Q: What does HSE06 give for PbSnS<sub>2</sub> in P2<sub>1</sub>/c?
A: The calculated minimum vertical band gap is 1.633 eV.

Task: estimate the mBEEF result for the (100) surface of HfFeGe in I4/mmm (t<sub>film</sub> = 5.6 Å) (remark: doubtful: it includes the strain energy of another functional's geometry).
Answer: surface energy σ 2.32 J/m²